Calculated properties

Formula	Symmetry	Theory	Remark	Result
BeCdSSe	Pmc2₁	GGA-PBEsol	-	me* 0.19 m_e
AgCdICl₂	Cm	GGA-PBEsol	-	density 4.837 g cm⁻³; average distance from each atom to its closest neighbor 2.621 angstrom; a-axis lattice constant 18.36 angstrom; b lattice parameter 4.045 angstrom; cell length c 8.011 angstrom; angle β between the conventional lattice vectors a and c 105.2 degrees
Ca₂Hf₃O₈	C2/m	MACE-MPA-0 (machine-learned potential)	without LO-TO splitting	highest phonon wavenumber at q = 0 (without LO–TO splitting) 633 cm⁻¹
LaPtAs	I41md	GGA-PBEsol	without LO-TO splitting	highest phonon wavenumber at q = 0 (without LO–TO splitting) 239 cm⁻¹